Computed values

[DFT-r2SCAN] Ca2Co(CN)2 (Ibam): magnetisation = 0.038 T, spin polarisation at Fermi level = -14 %